Calculations on monoclinic SrZrC2I2 in Cm (+2.4% biaxial strain in the (001) plane, other dimensions held) with PBE+D3(BJ) yield a density of states N(E) averaged over approximately E_F ± 0.2 eV of 0.335 states/eV per atom, an energy relative to the unstrained structure of 7.699 meV/atom and an average in-plane normal stress (+ tensile, − compressive) of 2.118 GPa.

With DFT (PBE), we obtain for orthorhombic RuNbO4 in Cmmm (+2.4% biaxial strain in the (100) plane, other dimensions held) a density of states N(E) averaged over approximately E_F ± 0.2 eV of 0.633 states/eV per atom, a spin polarisation in the vicinity of the Fermi level of -54.54 %, a highest spin magnetic moment among all atomic sites of 0.680 μ_B, an energy relative to the unstrained structure of 20.55 meV/atom and an average in-plane normal stress (+ tensile, − compressive) of 11.32 GPa.